DFT (PBE) gives a 2D sheet of HfSeTe an ionization energy of 4.9 eV.